Simulation summary

## molybdenum at the [1-10] tilt Σ3 (111) symmetric coincidence-site-lattice grain boundary in BCC W, one solute atom per 0.70 nm²
RPBE results
remark: the same calculation in r2SCAN missed its lab check
solute segregation energy to the lowest-energy site from a substitutional site in bulk W (negative if bound): -0.11 eV